Simulation summary

Calculations on a neutral K atom interacting with a neutral Xe atom in vacuum (lowest state found, E(AB) − E(A) − E(B)) with scalar-relativistic PBE0 (remark: not checked against measurements) yield a pair potential V(r) at r = 0.6 Å of 1033.4 eV, a pair potential V(r) at r = 0.7 Å of 626.4 eV, a pair potential V(r) at r = 0.8 Å of 407.9 eV, a pair potential V(r) at r = 0.9 Å of 277.8 eV, a pair potential V(r) at r = 1 Å of 194.8 eV and a pair potential V(r) at r = 1.1 Å of 137.6 eV. Calculations on a neutral Cu atom interacting with a neutral I atom in vacuum (lowest state found, E(AB) − E(A) − E(B)) with scalar-relativistic r2SCAN (remark: not checked against measurements) yield a pair potential V(r) at r = 0.7 Å of 717.5 eV, a pair potential V(r) at r = 0.8 Å of 435.3 eV, a pair potential V(r) at r = 0.9 Å of 262.5 eV, a pair potential V(r) at r = 1 Å of 158.7 eV, a pair potential V(r) at r = 1.1 Å of 97.14 eV and a pair potential V(r) at r = 1.2 Å of 60.15 eV. Calculations on an isolated pair of neutral Co and Ag atoms (lowest electronic state found, relative to the separate atoms) with scalar-relativistic r2SCAN (remark: not checked against measurements) yield a pair potential V(r) at r = 0.7 Å of 576.1 eV, a pair potential V(r) at r = 0.8 Å of 338.0 eV and a pair potential V(r) at r = 0.9 Å of 208.2 eV. With scalar-relativistic Hartree-Fock, we obtain for a neutral H atom interacting with a neutral Kr atom in vacuum (lowest state found, E(AB) − E(A) − E(B)) (remark: not checked against measurements) a pair potential V(r) at r = 0.05 Å of 6967.7 eV, a pair potential V(r) at r = 0.07 Å of 4367.5 eV, a pair potential V(r) at r = 0.1 Å of 2565.7 eV, a pair potential V(r) at r = 0.125 Å of 1790.9 eV, a pair potential V(r) at r = 0.15 Å of 1304.3 eV and a pair potential V(r) at r = 0.2 Å of 749.8 eV. Calculations on a neutral O atom interacting with a neutral Cu atom in vacuum (lowest state found, E(AB) − E(A) − E(B)) with scalar-relativistic CCSD(T) (remark: not checked against measurements) yield a pair potential V(r) at r = 0.4 Å of 902.5 eV, a pair potential V(r) at r = 0.45 Å of 625.5 eV, a pair potential V(r) at r = 0.5 Å of 441.6 eV, a pair potential V(r) at r = 0.6 Å of 233.8 eV, a pair potential V(r) at r = 0.7 Å of 131.9 eV and a pair potential V(r) at r = 0.8 Å of 77.30 eV. Calculations on a neutral Kr atom interacting with a neutral Ta atom in vacuum (lowest state found, E(AB) − E(A) − E(B)) with scalar-relativistic Hartree-Fock (remark: not checked against measurements; lacks spin-orbit coupling, which matters here) yield a pair potential V(r) at r = 1.8 Å of 11.25 eV, a pair potential V(r) at r = 2 Å of 5.522 eV, a pair potential V(r) at r = 2.2 Å of 2.761 eV, a pair potential V(r) at r = 2.4 Å of 1.460 eV, a pair potential V(r) at r = 2.6 Å of 0.858 eV and a pair potential V(r) at r = 2.8 Å of 0.579 eV. Calculations on an isolated pair of neutral S and Rb atoms (lowest electronic state found, relative to the separate atoms) with scalar-relativistic r2SCAN (remark: not checked against measurements) yield a pair potential V(r) at r = 0.5 Å of 1177.5 eV, a pair potential V(r) at r = 0.6 Å of 663.7 eV, a pair potential V(r) at r = 0.7 Å of 409.8 eV, a pair potential V(r) at r = 0.8 Å of 269.9 eV, a pair potential V(r) at r = 0.9 Å of 181.7 eV and a pair potential V(r) at r = 1 Å of 122.0 eV. Calculations on a neutral H atom interacting with a neutral Cs atom in vacuum (lowest state found, E(AB) − E(A) − E(B)) with scalar-relativistic CCSD(T) (remark: not checked against measurements) yield a pair potential V(r) at r = 0.05 Å of 10209.3 eV, a pair potential V(r) at r = 0.07 Å of 6371.4 eV, a pair potential V(r) at r = 0.1 Å of 3698.7 eV, a pair potential V(r) at r = 0.125 Å of 2567.0 eV, a pair potential V(r) at r = 0.15 Å of 1885.0 eV and a pair potential V(r) at r = 0.2 Å of 1134.9 eV. With scalar-relativistic r2SCAN, we obtain for a neutral Rh atom interacting with a neutral Bi atom in vacuum (lowest state found, E(AB) − E(A) − E(B)) (remark: not checked against measurements; lacks spin-orbit coupling, which matters here) a pair potential V(r) at r = 1.2 Å of 134.7 eV, a pair potential V(r) at r = 1.3 Å of 87.39 eV, a pair potential V(r) at r = 1.4 Å of 56.43 eV, a pair potential V(r) at r = 1.5 Å of 35.75 eV, a pair potential V(r) at r = 1.6 Å of 21.89 eV and a pair potential V(r) at r = 1.8 Å of 6.810 eV. With scalar-relativistic r2SCAN, we obtain for the isolated neutral Hg–Hg diatomic system (lowest state found, E(AB) − E(A) − E(B)) (remark: not checked against measurements) a pair potential V(r) at r = 0.45 Å of 8309.9 eV, a pair potential V(r) at r = 0.5 Å of 5785.2 eV, a pair potential V(r) at r = 0.6 Å of 3047.4 eV, a pair potential V(r) at r = 0.7 Å of 1726.7 eV, a pair potential V(r) at r = 0.8 Å of 1021.1 eV and a pair potential V(r) at r = 0.9 Å of 626.0 eV. Calculations on an isolated pair of neutral Lu and Tl atoms (lowest electronic state found, relative to the separate atoms) with scalar-relativistic r2SCAN (remark: not checked against measurements; lacks spin-orbit coupling, which matters here) yield a pair potential V(r) at r = 2 Å of 4.781 eV, a pair potential V(r) at r = 2.2 Å of 1.255 eV, a pair potential V(r) at r = 2.4 Å of -0.473 eV and a pair potential V(r) at r = 2.6 Å of -1.247 eV. Calculations on an isolated pair of neutral Na and Cu atoms (lowest electronic state found, relative to the separate atoms) with scalar-relativistic LDA (remark: not checked against measurements) yield a pair potential V(r) at r = 0.15 Å of 10713.1 eV, a pair potential V(r) at r = 0.2 Å of 6112.5 eV, a pair potential V(r) at r = 0.25 Å of 3886.1 eV, a pair potential V(r) at r = 0.3 Å of 2570.2 eV, a pair potential V(r) at r = 0.35 Å of 1724.7 eV and a pair potential V(r) at r = 0.4 Å of 1192.4 eV. With scalar-relativistic LDA, we obtain for a neutral Mg atom interacting with a neutral Ir atom in vacuum (lowest state found, E(AB) − E(A) − E(B)) (remark: not checked against measurements) a pair potential V(r) at r = 0.6 Å of 738.4 eV, a pair potential V(r) at r = 0.7 Å of 433.9 eV and a pair potential V(r) at r = 0.8 Å of 266.2 eV. Calculations on a neutral Rh atom interacting with a neutral In atom in vacuum (lowest state found, E(AB) − E(A) − E(B)) with scalar-relativistic LDA (remark: not checked against measurements) yield a pair potential V(r) at r = 0.8 Å of 596.6 eV, a pair potential V(r) at r = 0.9 Å of 369.0 eV, a pair potential V(r) at r = 1 Å of 236.5 eV, a pair potential V(r) at r = 1.1 Å of 152.9 eV, a pair potential V(r) at r = 1.2 Å of 98.53 eV and a pair potential V(r) at r = 1.3 Å of 62.79 eV. With scalar-relativistic LDA, we obtain for a neutral Pd atom interacting with a neutral In atom in vacuum (lowest state found, E(AB) − E(A) − E(B)) (remark: not checked against measurements) a pair potential V(r) at r = 0.8 Å of 614.4 eV, a pair potential V(r) at r = 0.9 Å of 383.3 eV, a pair potential V(r) at r = 1 Å of 246.0 eV, a pair potential V(r) at r = 1.1 Å of 159.4 eV, a pair potential V(r) at r = 1.2 Å of 103.7 eV and a pair potential V(r) at r = 1.3 Å of 66.62 eV. Calculations on a neutral C atom interacting with a neutral P atom in vacuum (lowest state found, E(AB) − E(A) − E(B)) with scalar-relativistic PBE0 (remark: not checked against measurements) yield a pair potential V(r) at r = 1.3 Å of -2.670 eV and a pair potential V(r) at r = 1.4 Å of -4.557 eV. With scalar-relativistic r2SCAN, we obtain for an isolated pair of neutral Sb and La atoms (lowest electronic state found, relative to the separate atoms) (remark: not checked against measurements) a pair potential V(r) at r = 0.8 Å of 772.6 eV, a pair potential V(r) at r = 0.9 Å of 492.2 eV, a pair potential V(r) at r = 1 Å of 319.0 eV and a pair potential V(r) at r = 1.1 Å of 212.5 eV. Calculations on a neutral Br atom interacting with a neutral Pd atom in vacuum (lowest state found, E(AB) − E(A) − E(B)) with scalar-relativistic ωB97M-V (remark: not checked against measurements) yield a pair potential V(r) at r = 1.3 Å of 43.61 eV, a pair potential V(r) at r = 1.4 Å of 27.03 eV, a pair potential V(r) at r = 1.5 Å of 16.37 eV, a pair potential V(r) at r = 1.6 Å of 9.449 eV, a pair potential V(r) at r = 1.8 Å of 2.060 eV and a pair potential V(r) at r = 2 Å of -1.036 eV. Calculations on an isolated pair of neutral Si and Ag atoms (lowest electronic state found, relative to the separate atoms) with scalar-relativistic MP2 (remark: not checked against measurements) yield a pair potential V(r) at r = 1.2 Å of 38.72 eV, a pair potential V(r) at r = 1.3 Å of 24.18 eV, a pair potential V(r) at r = 1.4 Å of 14.90 eV, a pair potential V(r) at r = 1.5 Å of 8.782 eV, a pair potential V(r) at r = 1.6 Å of 4.770 eV and a pair potential V(r) at r = 1.8 Å of 0.421 eV. Calculations on an isolated pair of neutral Al and In atoms (lowest electronic state found, relative to the separate atoms) with scalar-relativistic CCSD(T) (remark: not checked against measurements) yield a pair potential V(r) at r = 1.8 Å of 3.868 eV, a pair potential V(r) at r = 2 Å of 0.989 eV, a pair potential V(r) at r = 2.2 Å of -0.401 eV and a pair potential V(r) at r = 2.4 Å of -0.972 eV. Calculations on a neutral Cd atom interacting with a neutral Hf atom in vacuum (lowest state found, E(AB) − E(A) − E(B)) with scalar-relativistic r2SCAN (remark: not checked against measurements; lacks spin-orbit coupling, which matters here) yield a pair potential V(r) at r = 1.8 Å of 9.720 eV, a pair potential V(r) at r = 2 Å of 4.438 eV, a pair potential V(r) at r = 2.2 Å of 1.862 eV, a pair potential V(r) at r = 2.4 Å of 0.518 eV, a pair potential V(r) at r = 2.6 Å of -0.090 eV and a pair potential V(r) at r = 2.8 Å of -0.323 eV. Calculations on a neutral Fe atom interacting with a neutral Ta atom in vacuum (lowest state found, E(AB) − E(A) − E(B)) with scalar-relativistic LDA (remark: not checked against measurements; lacks spin-orbit coupling, which matters here) yield a pair potential V(r) at r = 1.6 Å of -3.636 eV and a pair potential V(r) at r = 1.8 Å of -5.768 eV. Calculations on a neutral In atom interacting with a neutral Te atom in vacuum (lowest state found, E(AB) − E(A) − E(B)) with scalar-relativistic PBE0 (remark: not checked against measurements) yield a pair potential V(r) at r = 1.4 Å of 50.57 eV, a pair potential V(r) at r = 1.5 Å of 32.99 eV, a pair potential V(r) at r = 1.6 Å of 21.24 eV, a pair potential V(r) at r = 1.8 Å of 7.788 eV, a pair potential V(r) at r = 2 Å of 1.481 eV and a pair potential V(r) at r = 2.2 Å of -1.328 eV. Calculations on a neutral Ca atom interacting with a neutral Cr atom in vacuum (lowest state found, E(AB) − E(A) − E(B)) with scalar-relativistic MP2 (remark: not checked against measurements) yield a pair potential V(r) at r = 0.6 Å of 537.3 eV, a pair potential V(r) at r = 0.7 Å of 294.9 eV, a pair potential V(r) at r = 0.8 Å of 170.4 eV, a pair potential V(r) at r = 0.9 Å of 107.8 eV, a pair potential V(r) at r = 1 Å of 69.79 eV and a pair potential V(r) at r = 1.1 Å of 44.36 eV.